a-InGaZnO4 (low density, 5.24 g/cc), O atom (bonded to 1 In, 1 Ga and 2 Zn at 1.98 to 2.27 Å), defect-free, quenched sample 1 by DFT-r2SCAN (remark: such values missed their lab check; a learned potential made the glass) → ¹⁷O quadrupolar coupling constant C_Q -4.29 MHz, electric field gradient asymmetry parameter 0.43